DFT results

[DFT (PBEsol)] RhCu5 (No. 155): lowest optical phonon at the zone centre (negative if imaginary) = 106.3 cm⁻¹
[rVV10] Hf3Fe4Ga (No. 166): lowest optical phonon at the zone centre (negative if imaginary) = 105.6 cm⁻¹